Computed values

| formula | case | functional | remark | thermodynamic charge-state transition energy (+3/+1) measured from the valence band top of 4H-SiC [eV] |
|---|---|---|---|---|
| near-interface F-decorated C_Si defect in the polar-face SiO2/4H-SiC stack | 5.8 Å into the 4H-SiC from interface 1, the Si face, (0001), of 4H-SiC against SiO2 | HSE06 hybrid DFT | one site in one model; includes a wider rearrangement of the stack; this method missed its lab check | 0.84 |